DFT results

cubic SrLaAlSiO6 [F-43m] was studied in HSE06, where its calculated smallest valence-to-conduction band separation at the same k-point equals 5.94 eV, its calculated band-gap energy (incl. SOC) equals 5.94 eV, its ρ_calc equals 6.09 g/cm^3 and its energy above the lowest-energy combination of other phases equals 123 meV per atom.